Computed values

| Crystal | Theory | Remark | Result |
|---|---|---|---|
| interstitial H in amorphous Ga-Zn-O with an Ga/Zn atomic ratio of 1/1 | DD-PBE0 | a learned potential made the glass; not checked against measurements | (+1/-1) transition level standard deviation over samples (most stable site per charge, only hydride configurations in the -1 state) 0.16 eV; standard deviation among samples of the (+1/-1) adiabatic transition level, each charge's most stable site 0.15 eV |
| amorphous indium gallium zinc oxide (In:Ga:Zn = 3:1:1 in atomic ratio) with interstitial hydrogen | r2SCAN | a learned potential made the glass; not checked against measurements; the RPA puts such levels lower in energy | (+1/-1) transition level standard deviation over samples (most stable site per charge, only hydride configurations in the -1 state) 0.10 eV |
| interstitial H in amorphous Ga-Zn oxide (Ga:Zn = 1:5) | HISS | a learned potential made the glass; not checked against measurements | (+1/-1) transition level standard deviation over samples (most stable site per charge, only hydride configurations in the -1 state) 0.19 eV |
| an O vacancy in amorphous InGaZnO4 of low density (5.53 g/cm³) | HISS | a learned potential made the glass; not checked against measurements | standard deviation among samples of the (+2/0) adiabatic transition level, each charge's most stable site 0.13 eV |